crystal  space group  case  functional  result
(10$\bar{1}$0) Ga$_3$Ge$_2$RuY$_3$ surface  P$\bar{6}$2m, No. 189  slab thickness = 17.9 Å  DFT-r2SCAN  density of states N(E) averaged over approximately E$_F$ ± 0.2 eV 0.404 states/eV per atom
cesium tetrafluoroarsenite (CsAsF$_4$)  C2, No. 5  -  PET-MAD-S 1.6 (machine-learned potential)  modulus of rigidity (Hill average) 3.53 GPa; Young's modulus (Voigt–Reuss–Hill average) 9.93 GPa; ν (Hill average) 0.407; speed of sound (longitudinal, polycrystalline) 2.469 km/s; shear sound speed (polycrystalline) 0.978 km/s; Debye temperature from elastic constants 119.0 K
C$_2$SbSc$_4$Sn  P$\bar{6}$m2, No. 187  -  DFT-r2SCAN  cell length a 3.403 Å; length of lattice vector c 14.51 Å
Cu$_3$Sn  P6$_3$/mmc, No. 194  tin-site gold ($\mathrm{Au_{Sn}}$), substitution level 1/6  DFT-HSE06  density of states N(E) averaged over approximately E$_F$ ± 0.4 eV 0.229 states/eV per atom